First-principles data

- amorphous InGaZnO4 with a low mass density of 5.24 g cm⁻³, O atom (bonded to 2 In and 2 Zn; 3.37 Å from the defect) at interstitial H (charge +1; as a hydroxyl; nearest metals Zn at 2.5 Å, Zn at 2.6 Å, Zn at 2.6 Å, In at 2.7 Å and In at 3.2 Å): r²SCAN (remark: not checked against measurements; a learned potential made the glass; includes a lasting rearrangement of the glass; without the cell's charged background, about 0.2 eV higher per unit of positive charge; with the core hole its sign may differ) initial-state chemical shift of the O 1s binding energy from its mean in the defect-free film 0.26 eV, defect-induced initial-state shift in the O 1s binding energy of the same atom -0.08 eV